DFT results

We ran r2SCAN on a (110) slab of Be1 Se4 Zn3 (P4̄3m) (terminated by Se over 2 Zn, from the bulk band edges) and found that its CBM depth below vacuum is 3.5 eV.
When Al on the Be site in Be1 Se2 Zn1 (I4̄2d) is calculated with r2SCAN with HSE06 band edges, the ZPL energy for hole capture by the -1 charge state is 2.74 eV, the relaxation energy for hole capture in charge state -1 is 1.00 eV, the mean phonon energy ħω for hole capture at q = -1 is 26 meV, the lower-bound Huang-Rhys factor for capture of a hole by the defect with charge -1 is 38.0, the classical barrier for nonradiative hole capture in charge state -1 is 0.77 eV and the peak photon energy emitted if hole capture by the -1 charge state is radiative is 1.75 eV.
We ran HSE06 on a (110) slab of Cs2 O13 V5 (I4mm) (terminated by O over O, a half layer of Cs, V and 2 O, from the bulk band edges) and found that its CBM depth below vacuum is 4.1 eV.
We ran r2SCAN with HSE06 band edges on Li on Ca's site in CaMgP2O7 (P-1) (in the growth that favours it most) (remark: further charges may be stable) and found that its defect formation energy ΔHD,q (q = 0, EF = EV) is 1.33 eV and its defect formation energy ΔHD,q (q = -1, EF = EV) is 3.16 eV.
When F on the O site in In1 O6 Rh1 Sr3 (R3̄c) is calculated with r2SCAN with HSE06 band edges (remark: further charges may be stable), the ZPL energy for hole capture by the 0 charge state is 2.30 eV, the relaxation energy for hole capture in charge state 0 is 1.28 eV, the mean phonon energy ħω for hole capture at q = 0 is 46 meV, the lower-bound Huang-Rhys factor for capture of a hole by the defect with charge 0 is 27.7, the classical barrier for nonradiative hole capture in charge state 0 is 0.20 eV and the peak photon energy emitted if hole capture by the 0 charge state is radiative is 1.02 eV.
When Lu on Hf's site next to N on O's site in monoclinic HfO2 (P21/c) is calculated with r2SCAN (remark: the host may rearrange around Lu_Hf–N_O(+4); N_O(+5) may not be converged), the binding energy for (Lu_Hf-N_O)[+4] formed from Lu_Hf[-1] + N_O[+5] (positive if bound) is 1.32 eV.
We ran HSE06 on a (011̄2) slab of B2 O6 Sr3 (R3̄c) (terminated by O over Sr, from the bulk band edges) and found that its IP is 6.1 eV.
When the (110) surface of Na2ZnS2 (Ibam) (ending in Na over S, from the bulk band edges) is calculated with HSE06, the CBM depth below vacuum is 1.0 eV.
When an As-site vacancy in As2 Ge1 Te4 (R3̄m) (Δμ at the growth limit of lowest defect ΔHf) is calculated with r2SCAN+rVV10 with HSE06 band edges, the defect formation energy ΔHD,q (q = +1, EF = EV) is 0.95 eV, the defect formation energy ΔHD,q (q = 0, EF = EV) is 0.25 eV, the defect formation energy ΔHD,q (q = -1, EF = EV) is 0.25 eV, the defect formation energy ΔHD,q (q = -2, EF = EV) is 0.26 eV and the defect formation energy ΔHD,q (q = -3, EF = EV) is 0.27 eV.
When a (0001) slab of O12 Ru3 Sr1 (R3c) (terminated by 3 O over 3 O and 3 Ru and, on the other side, terminated by Sr over 3 O) is calculated with r2SCAN, the mean specific surface energy is 0.16 J m-2 and the mean surface stress (fxx + fyy)/2 (tension positive) is -0.1 N/m.
We ran r2SCAN with HSE06 band edges on Mg on the Er site in Er1 O4 P1 (I4₁/amd) (remark: further charges may be stable; 4f levels left out) and found that its (0/-1) thermodynamic transition level above the valence band edge is 1.32 eV and its (0/-1) thermodynamic transition level below the conduction band edge is 6.77 eV.
We ran HSE06 on a (001) slab of In2 S2 Te1 (I4₁md) (terminated by a half layer of In over 2 S, from the bulk band edges) and found that its CBM depth below vacuum is 4.0 eV.
We ran r2SCAN+rVV10 with HSE06 band edges on interstitial H in Ba1 Bi1 F1 Mg1 (P4/nmm) (Δμ at the growth limit of lowest defect ΔHf) (remark: further charges may be stable) and found that its formation energy with the Fermi level at midgap is 1.47 eV.
We ran r2SCAN on a (101) slab of Cu2 O3 Sr1 (Cmmm) (terminated by Cu2 O3 Sr1 over Cu2 O3 Sr1) and found that its γ_surf is 0.9 J m-2.
We ran HSE06 on Sn on Zn's site in wurtzite ZnO (P63mc) and found that its (+2/+1) thermodynamic transition level above the valence band edge is 2.31 eV and its (+2/+1) thermodynamic transition level below the conduction band edge is 0.22 eV.
When Ag2 Br8 Pt1 (C2/m) is calculated with r2SCAN+rVV10, the ionisation energy I of the free-standing layer is 6.77 eV, the monolayer electron affinity is 5.59 eV, the layer height h from lowest to highest nucleus is 3.53 Å, the interlayer distance in the bulk crystal is 4.99 Å and the minimum interlayer atom–atom distance is 3.71 Å.